Calculated properties

V$_{N}^{0}$ in C1 Hf2 N1 (space group No. 166) (relative to the pure elements, supercell of 28 atoms) was studied in DFT (PBEsol), where its formation energy equals 3.4 eV. Within GFN1-xTB (tight binding), 3C-SiC (space group F-43m) is found to have a shear modulus (Hill average) of 137.3 GPa, a Young's modulus (Hill average) of 336.7 GPa, an energy of mixing from Si and C in the Fd-3m structure of 27.48 meV/atom, a Poisson's ratio (Hill average) of 0.226, a longitudinal speed of sound in a polycrystal of 11.46 km/s and a transverse speed of sound in a polycrystal of 6.819 km/s. In experiments on it, the shear modulus is 168 GPa (β, ZnS type), the Young's modulus is 420 GPa (β), the Poisson's ratio is 0.17 (β) and the longitudinal speed of sound is 11.2 km/s (cubic). In experiments on SiC (phase not stated), the transverse speed of sound is 7485 m/s (ceramic).